Computed values

We ran HISS on a (10-10)-oriented In3Rh2Sc3 surface (space group P-62m) (t_film = 19.2 Å) and found that its work function is 3.5 eV. We ran GAM on a (101)-oriented Hf3Si2 surface (space group P4/mbm) (t_film = 4.8 Å) and found that its work function is 3.7 eV. We ran hybrid DFT (HSE06) on a (110)-oriented W2TaTi surface (space group F-43m) (t_film = 4.5 Å) and found that its work function is 4.6 eV. When the (100) surface of Ba2Sr6Ca (space group C2/m) (18.7 Å film) is calculated with hybrid DFT (HSE06), the work function is 2.5 eV. We ran DFT (r2SCAN) on a (010)-oriented InPd2 surface (space group Pnma) (t_film = 8.4 Å) and found that its work function is 4.5 eV. We ran HSE03 on the (110) surface of CaAu3Sn3 (space group P21/m) (8.0 Å film) and found that its work function is 4.0 eV. We ran DFT (r2SCAN) on a (100)-oriented AgPt2 surface (space group P2_1/m) (t_film = 8.1 Å) and found that its work function is 4.8 eV. We ran hybrid DFT (HSE06) on a (10-10)-oriented Al3NiSc3Si2 surface (space group P-62m) (t_film = 22.7 Å) and found that its work function is 3.4 eV. When a (001)-oriented NiHf2C surface (space group Cmcm) (t_film = 6.7 Å) is calculated with BLYP, the work function is 2.8 eV. We ran DFT (r2SCAN) on a (10-10)-oriented Ga6YCa2 surface (space group P6/mmm) (t_film = 6.3 Å) and found that its work function is 4.0 eV. When a (110)-oriented CoMoNb2 surface (space group P4/mmm) (t_film = 8.9 Å) is calculated with DFT (PBEsol), the work function is 4.6 eV. We ran DFT (r2SCAN) on the (110) surface of FePt5Zn4 (space group P4/mmm) (4.0 Å film) and found that its work function is 4.9 eV.